First-principles data

monoclinic ZrO$_2$ (#14), (Y$_{\mathrm{Zr}}$ + H$_{\mathrm{i}}$) complex, charge -1, spin 1/2, about C1 symmetry, nucleus: Zr with 7 O at 2.14 to 2.26 Å and 1 H at 2.35 Å, with the most spin by DD-PBE0 on HSE06 geometries (remark: not checked against measurements; this charge is never the stable one; the sign means little, as η is near 1) -> quadrupole interaction constant eQV_zz/h for zirconium-91 10.3 MHz
the gas-phase oxygen transfer CuI + N2O → CuOI + N2 by r2SCAN-D4//ωB97X-D3(BJ) (remark: the same calculation in ωB97M-V missed its lab check on activation energies; spin-contaminated; a lower saddle may exist; a far lower saddle may exist) -> enthalpy of activation at 298 K (singlet pathway, from separated reactants) 54.1 kJ mol⁻¹
single W_ad on W-substituted Cu(100) (top-layer W atomic fraction 0.25) by r2SCAN+rVV10 (remark: this method missed its lab check on metal adatoms; the adatom is metastable, as it's lower once it enters or rearranges the surface; the adatom is partly embedded, or the surface buckles under it; the added element's arrangement is assumed) -> ΔE$_{ads}$ from the free atom (negative = exothermic) -6.463 eV
hexagonal 2H-WSe$_2$ (P63/mmc) with W sites 4.17% occupied by Mo (6.7×10²⁰ dopants/cm³), bulk layered material, ordered neutral dopants, lattice constants fixed at pristine r2SCAN+rVV10 values, SOC neglected by HSE06 on r2SCAN+rVV10 geometries (remark: not checked against measurements) -> ΔE$_V$ on doping (host-core aligned) -0.006 eV, band-unfolding weight of the VBM state 100 %, atom-projected weight of Mo at the valence band edge E$_V$ 4.0 %, CBM shift upon doping, with host-core alignment -0.009 eV, remaining spectral weight at the bottom of the conduction band 99 %, Mo contribution to the conduction band minimum 7.4 %
interstitial Al atom diffusing along the (11$\bar{2}$2) twin boundary of WC-prototype TaN by RPBE (remark: not checked against measurements; some host atoms leave their sites in the lowest form) -> diffusion barrier along [1$\bar{1}$00] 2.50 eV, diffusion barrier along [11$\bar{2}$$\bar{3}$] 0.75 eV, migration barrier along the easiest direction, referenced to bulk -1.52 eV, migration barrier in the easiest direction minus the bulk's, plus the segregation energy -10.49 eV
bare ($\bar{1}$11) surface of monoclinic HfO$_2$, band of the antisymmetric Hf-O stretch of O bonded to two Hf (one mode per cell) at the reacting site after the step HfCl3* → HfCl2* + Cl* (earlier: HfCl4 dissociates at its bond to Cl), cell area 1.3 nm² by GGA-PBEsol (remark: not checked against measurements; the product may have lower forms) -> out-of-plane IR intensity per cell 120 km/mol
amorphous phase of Y$_2$Si$_2$O$_7$, one H2 molecule, at one cell's bottleneck, in a ring of 2 Y, 3 Si and 5 O atoms, centred 1.72 Å from the nearest atom of the undisturbed glass, closest contact H to O 2.18 Å by PBE0-D3(BJ) on r2SCAN+rVV10 geometries (remark: not checked against measurements; a learned potential made the glass) -> E$_{TS}$ − E$_{gas}$ for permeation (TS: highest point of the easiest path through the glass, gas: free-gas reference state) 1.05 eV, bottleneck energy of the easiest diffusion path through the glass, relative to the most stable site 1.18 eV
MgO, Cu$_{\mathrm{Mg}}$, M$_{tot}$ = 1 μ_B at q = 0, M$_{tot}$ = 0 μ_B at q = -1 by DD-r2SCAN + one-dimensional multiphonon theory with HSE06 coupling (remark: such values missed their lab check badly, and real capture can be far faster) -> electron trapping cross-section at room temperature, direct multiphonon mechanism, trap charge 0 before capture 5.7e-20 cm²
amorphous In-Ga-Zn oxide (In:Ga:Zn = 1:1:4), Ga atom (neighbours O at 1.83, 1.84, 1.84 and 1.87 Å; nearest metal Zn at 3.07 Å), defect-free, quenched sample 5 by r²SCAN (remark: not checked against measurements; a learned potential made the glass) -> ΔE$_B$(Ga 1s, initial state) with respect to the pristine-film Ga average 0.17 eV
rs-ZnS with 50 cation% Cd, zero stress, one Zn$_{24}$Cd$_{24}$S$_{48}$ special quasirandom structure (SQS) by r2SCAN+rVV10 -> mean Bader net atomic charge on zinc 0.99 e, mean Bader net atomic charge on cadmium 1.00 e, mean Bader net atomic charge on sulfur -1.00 e
a-Al$_2$O$_3$ on a-InGaZnO$_4$, added F atom (bonded to 2 Al at 1.82 to 1.88 Å with an angle of 166°; 2.9 Å into the amorphous Al2O3 from the interface) at an O vacancy with added 2 F (charge 0; 2.3 Å into the amorphous Al2O3 from the interface) in a stack by r2SCAN ΔSCF on HSE06 geometries (remark: atoms' shifts narrowly missed their lab check; one small model of the interface) -> core-level F 1s binding energy (on a scale that puts the mean O 1s line of the amorphous Al2O3 at 531 eV, calibrated to one measured line of each element) 686.04 eV
Na at an Ta site in a-Ta$_4$N, average over sites by r²SCAN (remark: a learned potential made the glass) -> atoms-in-molecules (AIM) charge on Na 0.73 e, Bader region volume of the Na atom 6.8 Å3, Na magnetic moment 0 μB, nearest-neighbour distance from Na 2.25 Å
hydrolytic Si–H scission in Si(OH)$_3$-H by H$_3$O⁺ under acidic aqueous conditions, associative pathway, 3 additional explicit waters, etchant concentration 1 mol/L by r2SCAN-D4/SMD//B3LYP-D4 (remark: this method missed its lab check; in ωB97M-V/SMD it lies below a neighboring minimum, so is no barrier from that side; a structure keeps a stray imaginary mode; probably too high, as the hydronium must stay beside the bond) -> TS2 free energy referenced to the free reactants (H-transfer step, T = 25 °C) 57.3 kJ mol⁻¹
gaseous LaH(tBu)2⁺, doublet, cation of: bis(tert-butyl)hydridolanthanum by ωB97X-D3(BJ) -> zero point energy (ZPE) 6.642 eV
the reaction SiF2CH3* → CH3* + SiF2* on Si-terminated HfSi(210) (axes b < c < a) by optB88-vdW//rev-vdW-DF2 (remark: not checked against measurements) -> energy of reaction with all species adsorbed separately 0.84 eV
hexagonal BN, (Si$_{\mathrm{B}}$ + Va$_{\mathrm{N}}$) complex, at the measured lattice, charge -1, spin 1/2, about C2 symmetry, nucleus: B with 3 N at 1.42 to 1.44 Å, 2.68 Å from the atom with the most spin, mean of 2 alike by DD-PBE0 on HSE06 geometries -> isotropic ¹¹B hyperfine coupling constant 1.58 MHz, b(¹¹B) (A∥ = a + 2b) 1.03 MHz, ¹¹B quadrupolar coupling constant C$_Q$ 3.76 MHz, atomic spin population (Voronoi partitioning) 0.015 electrons
amorphous oxide with a metal composition of In:Ga:Zn = 1:4:1, O atom (bonded to 3 Ga; 2.82 Å from the defect) at an O vacancy holding one H (charge +1; as H on metal; the missing O was bonded to 1 In and 2 Ga; nearest metals Ga at 2.0 Å, In at 2.1 Å, Ga at 2.2 Å, Ga at 3.1 Å and In at 3.6 Å) by HSE06 on r2SCAN geometries (remark: such values missed their lab check; a learned potential made the glass) -> C_Q (e²qQ/h) of ¹⁷O 4.72 MHz
reaction RuO(cymene)* → Ru(cymene)* + O* on Ru(10-11), cymene: p-cymene by r2SCAN+rVV10//rev-vdW-DF2 (remark: the same calculation in rev-vdW-DF2 missed its lab check; an adsorbate's ring lies on the surface, and has nearly left its metal) -> activation energy (E$_a$) relative to the adsorbed reactant state 0.43 eV
amorphous Ga-Zn-O with Ga:Zn = 1:5, Zn atom (bonded to 4 O; 3.35 Å from the defect) at interstitial H (charge -1; as H on metal; nearest metals Zn at 1.7 Å, Ga at 1.8 Å, Zn at 2.2 Å, Zn at 3.0 Å and Zn at 3.1 Å) by r²SCAN (remark: such values missed their lab check; a learned potential made the glass; usually not the lowest form at this charge) -> ⁶⁷Zn NMR quadrupolar coupling parameter C_Q 12.2 MHz, electric field gradient asymmetry parameter 0.65
amorphous Ga-Zn-O with Ga:Zn = 1:1, Ga atom (bonded to 4 O at 1.81 to 1.85 Å), no defects, quench #7 by LAK on r2SCAN geometries (remark: such values missed their lab check; a learned potential made the glass) -> ⁷¹Ga NMR quadrupolar coupling parameter C_Q -11.6 MHz
SiO$_2$ (amorphous, surface OH: 4.1 nm⁻²), band of the bend of OH bonded to Si (the higher in wavenumber of 2 such; one mode per cell) at the reacting site after the step O-H* + O-Ru(C5H5)* → (O)2Ru* + CpH (earlier: RuCp2 binds at O-H and loses Cp as CpH), cell area 1.5 nm² by rev-vdW-DF2 (remark: not checked against measurements; one small patch, and a learned potential made the glass; the product may have lower forms) -> out-of-plane IR intensity per cell 1.4 km/mol
amorphous phase of As$_2$Se$_3$, one CH4 molecule, guest in the most stable position of one cell, its centre 2.72 Å from the nearest atom of the empty glass, nearest guest–host pair H–Se at 3.02 Å by rev-vdW-DF2 on r2SCAN+rVV10 geometries (remark: not checked against measurements; a learned potential made the glass) -> incorporation energy relative to the isolated gas species (negative if bound) -0.22 eV
RhAl (#221), vacancy-assisted Mn migration, on the Al sublattice, in a pair with one Al vacancy by PBEsol on r2SCAN geometries (remark: the same calculation in r2SCAN missed its lab check) -> activation energy of diffusion at a fixed vacancy concentration 2.77 eV
amorphous oxide with a metal composition of In:Ga:Zn = 4:1:1, Ga atom (neighbours O at 1.79, 1.86, 1.87 and 1.89 Å; nearest metal Ga at 2.91 Å), no defects, quench #6 by r2SCAN ΔSCF (remark: not checked against measurements; a learned potential made the glass) -> E$_B$(Ga 2p) − ⟨E$_B$(Ga 2p, defect-free film)⟩ 0.17 eV